[GGA-PBE] NbSeSBr2, sheet: valence band maximum below the vacuum level = 5.20 eV
[GGA-PBEsol] MgCaS2 (space group #166): G_VRH = 43.97 GPa, E_VRH = 108.9 GPa, single-crystal elastic constant C11 = 125.1 GPa, single-crystal elastic constant C12 = 40.64 GPa, single-crystal elastic constant C13 = 42.06 GPa
[GGA-PBEsol] Zn2CdS3 (space group #156), (0001) biaxial strain, ε = -1.6%: cell parameter a = 3.822 Å, c lattice constant = 19.51 Å, calculated density = 4.567 g/cc, average distance from each atom to its closest neighbor = 2.340 Å, minimum first-shell distance around S = 2.302 Å, longest S bond length in the first coordination shell = 2.500 Å
[DFT-LDA] Sn2SSe3 (space group #156), (0001) biaxial strain, ε = +1%: V/N = 23.8 Å³ per atom
[r2SCAN meta-GGA] cubic Cs3Sb: ΔEf = -0.53 eV atom⁻¹
[GGA-PBE] CoPdGe2 (space group #25) (remark: doubtful: it includes the strain energy of another functional's geometry): ΔEf = -0.18 eV atom⁻¹
[GGA-PBEsol] ZrGeO4 (space group #14): hole effective mass (harmonic mean over directions) = 1.823 m_0, G_VRH = 104.3 GPa, E_VRH = 269.1 GPa, Poisson's ratio (Hill) = 0.290, longitudinal sound speed in the polycrystalline material = 7.840 km s⁻¹
[GGA-PBE] CoMoWB2 (space group #65): electronic density of states near the Fermi level (within about 0.2 eV) = 0.636 states/eV per atom